{"formula": "rhombohedral H1 Hf1 I1 Te1", "sg": "R3m, no. 160", "case": "+6.75% shear strain between [1-100] and [0001]", "xc": "rVV10", "remark": "doubtful", "electron effective mass m* [m₀]": 0.51}
{"formula": "rhombohedral F3 O4 Sb1 Sn3", "sg": "R3, no. 146", "xc": "PBEsol", "electron effective mass m* [m₀]": 1.38}
{"formula": "Sb4TeSe3Cl4", "sg": "P3m1", "xc": "HSE06+D3", "electron effective mass m* [m₀]": 0.27}
{"formula": "orthorhombic CsPbBr3", "sg": "Pnma", "xc": "r2SCAN", "electron effective mass m* [m₀]": 0.71}
{"formula": "rhombohedral As1 Bi1 S3", "sg": "R3m, no. 160", "xc": "r2SCAN+D4", "electron effective mass m* [m₀]": 0.33}
{"formula": "monoclinic Ag2 Cd1 S2", "sg": "P2_1/c, no. 14", "xc": "r2SCAN", "electron effective mass m* [m₀]": 0.11}
{"formula": "monoclinic Ge1 Pb2 Se4", "sg": "P2_1/m, no. 11", "xc": "PBEsol", "electron effective mass m* [m₀]": 0.23}
{"formula": "triclinic C6H16O4P2", "sg": "P-1, no. 2", "case": "at 2 GPa", "xc": "optPBE-vdW", "electron effective mass m* [m₀]": 1.03}
{"formula": "rhombohedral Pb7 Se3 Te4", "sg": "R-3m, no. 166", "case": "+1.6% uniaxial strain along [0001]", "xc": "r2SCAN", "electron effective mass m* [m₀]": 0.15}
{"formula": "CF4 phase II", "case": "at 2 GPa", "xc": "HSE06+D3", "electron effective mass m* [m₀]": 0.64}
{"formula": "MgZn2HgS4", "sg": "I-4", "xc": "TM", "electron effective mass m* [m₀]": 0.18}
{"formula": "tetragonal Bi2 Ca1 S4", "sg": "I422, no. 97", "xc": "r2SCAN", "electron effective mass m* [m₀]": 0.36}
{"formula": "4H-SiC", "case": "+1.5% shear strain between [1-100] and [11-20]", "xc": "r2SCAN", "electron effective mass m* [m₀]": 0.35, "experiment": "unstrained SiC (4H, P63mc): electron mass 0.36 m_e (conductivity)"}
{"formula": "monoclinic Ac2 Bi1 Cs2 Li4 Sb3", "sg": "Cm, no. 8", "xc": "r2SCAN", "remark": "doubtful", "electron effective mass m* [m₀]": 0.46}
{"formula": "tetragonal Cu1 La1 O1 S1", "sg": "P4/nmm, no. 129", "case": "on the lattice of LaCuOSe", "xc": "HSE06", "electron effective mass m* [m₀]": 0.34}
{"formula": "chalcopyrite MgGeP2", "xc": "SCAN", "remark": "doubtful", "electron effective mass m* [m₀]": 0.36}